formula & symmetry & system & method & remark & total energy with respect to the NaCl-type structure [meV atom⁻¹] \\
\hline
lead sulfide & P6_3/mmc & started as wurtzite & LDA & doubtful: it includes the strain energy of another functional's geometry & 144.4 \\
GeTe & P63/mmc & - & AM05 & doubtful: it includes the strain energy of another functional's geometry & 56.63 \\
magnesium oxide & F-43m & - & r2SCAN+D3(BJ) & - & 183.5 \\
hafnium nitride & P6_3mc & - & revPBE & doubtful: it includes the strain energy of another functional's geometry & 388.8 \\
zinc-blende niobium nitride & - & - & PBE & doubtful: it includes the strain energy of another functional's geometry & 240.3 \\
zinc-blende lead selenide & - & - & PET-MAD-S 1.6 (machine-learned potential) & doubtful: it includes the strain energy of another functional's geometry & 246.3 \\
B1 silver chloride & - & started as P21/m & LDA & doubtful: it includes the strain energy of another functional's geometry & -0.14 \\
germanium monosulfide & F-43m & - & optB88-vdW & doubtful: it includes the strain energy of another functional's geometry & 292.9 \\